1. Zr4Pd4Cu4Ga2AlIn in I-42m: DFT (PBEsol) volume 15.8 Å³ per atom
2. Ag2HgGeO4 in Fmm2: r2SCAN meta-GGA lattice constant a 6.662 Å, lattice constant b 6.844 Å, lattice constant c 10.68 Å, density 7.545 g/cm³, mean distance to the nearest neighbour 1.948 Å
3. Al3Te2Se2 in C2/m, +1.5% equibiaxial strain in (100), other strain components zero: WC theoretical band gap 0.00 eV
4. Y4Rh3Pt in P4/mmm, (110) biaxial strain, ε = +1%: r2SCAN meta-GGA density of states within about 0.2 eV of the Fermi level 0.486 states/eV per atom, mean in-plane stress, positive in tension 1.577 GPa
5. BaEuCu2Se2F2 in P4mm, (001) biaxial strain, ε = -1%: HSE06 hybrid DFT theoretical band gap 2.01 eV
6. Zn3HgSSe3 in Pm: DFT (PBEsol) extinction coefficient at 193 nm 2.095
7. FePt3Ni2 in P-1, ordered C2/m structure: DFT (PBEsol) volume 13.1 Å³ per atom
8. Ni2AgCu5 in C2/m, (010) biaxial strain, ε = +1%: DFT (PBEsol) magnetic moment 0.01 μB per atom
9. Mg2Y3Al in P-3m1: SevenNet-l3i5 (machine-learned potential) shear modulus (Hill average) 15.42 GPa, Young's modulus (Hill average) 41.85 GPa, elastic constant C11 79.46 GPa, elastic constant C12 38.38 GPa, elastic constant C13 28.58 GPa, elastic constant C33 88.72 GPa
10. MnNi2As in P4/mmm: r2SCAN meta-GGA (remark: doubtful) volume 12.2 Å³ per atom
11. Ta8Nb2Pd in C2/m, under uniaxial strain of +1.6% in the [010] direction: DFT (PBEsol) density of states within about 0.4 eV of the Fermi level 0.958 states/eV per atom, energy relative to the unstrained cell 2.322 meV/atom, uniaxial stress, positive in tension 2.649 GPa
12. C18H4F4N4O4 in P-1: Hartree-Fock theoretical band gap 8.95 eV
13. rock-salt SrO in Fm-3m, +3% equibiaxial strain in (110), other strain components zero: HSE06 hybrid DFT mean distance to the nearest neighbour 2.622 Å, shortest distance from O to its first shell of neighbours 2.622 Å, longest distance from O to its first shell of neighbours 2.661 Å
14. Zn4Cu3 in I4/mmm, under uniaxial strain of +1.5% in the [110] direction: r2SCAN meta-GGA volume 12.8 Å³ per atom
15. Au2AgSn4 in R-3m, at 3 GPa: r2SCAN meta-GGA volume 23.2 Å³ per atom
16. FeIrO4 in I4_1md: MACE-MPA-0 (machine-learned potential) bulk modulus 197 GPa